Calculated properties

compound, symmetry, system, theory, result
Li₂Fe₂PAs, No. 99, biaxially strained by +3% in the (110) plane, MACE-MPA-0 (machine-learned potential), strain energy Es 10.25 meV atom⁻¹; average in-plane stress (σxx + σyy)/2 (tensile > 0) 3.605 GPa
ordered Mg₀.₅Zn₀.₅O, No. 123, biaxially strained by -1.5% in the (100) plane, revPBE+D3(BJ), strain energy Es 4.861 meV atom⁻¹; average in-plane stress (σxx + σyy)/2 (tensile > 0) -5.442 GPa
Cd₂AsCl, No. 156, "+2% biaxial strain in (0001), no Poisson relaxation", optB86b-vdW, strain energy Es 6.064 meV atom⁻¹; average in-plane stress (σxx + σyy)/2 (tensile > 0) 1.837 GPa
ordered In₀.₃₇₅Ga₀.₆₂₅Sb, No. 6, "+1% [001] uniaxial strain, lateral dimensions fixed", DFT (PBE), "strain energy Es 0.792 meV atom⁻¹; σ (uniaxial, tension positive) 0.786 GPa"
hcp Co, P63/mmc, +1% biaxial strain in the (0001) plane, MEAM (force field), strain energy Es 2.488 meV atom⁻¹; average in-plane stress (σxx + σyy)/2 (tensile > 0) 3.534 GPa
LiBeP, P4/nmm, +1% biaxial strain in the (001) plane, DFT (PBE), strain energy Es 1.285 meV atom⁻¹; average in-plane stress (σxx + σyy)/2 (tensile > 0) 1.643 GPa
Ga6P5As, P-4m2, "+1% uniaxial strain along [100], other dimensions held", GFN1-xTB (tight binding), "strain energy Es 0.857 meV atom⁻¹; σ (uniaxial, tension positive) 1.196 GPa"
Cd2SeTe, R-3m, +2.4% uniaxial strain along [0001], PET-OMAD-S (machine-learned potential), "strain energy Es 2.218 meV atom⁻¹; σ (uniaxial, tension positive) 1.113 GPa"
tetragonal PtS, -, biaxially strained by +0.75% in the (001) plane, DFT (PBE), strain energy Es 0.977 meV atom⁻¹; average in-plane stress (σxx + σyy)/2 (tensile > 0) 1.147 GPa
Pb2SSe, P4/mmm, -2.4% biaxial strain in the (110) plane, PET-OMat-S (machine-learned potential), strain energy Es 14.58 meV atom⁻¹; average in-plane stress (σxx + σyy)/2 (tensile > 0) -3.582 GPa
smithsonite (ZnCO₃), No. 167, uniaxially strained by -2.4% along [0001], AM05, "strain energy Es 1.825 meV atom⁻¹; σ (uniaxial, tension positive) -2.614 GPa"
ordered Zr₀.₇₅Ti₀.₂₅O₂, No. 121, biaxially strained by +2% in the (110) plane, SevenNet-l3i5 (machine-learned potential), strain energy Es 2.197 meV atom⁻¹; average in-plane stress (σxx + σyy)/2 (tensile > 0) 1.748 GPa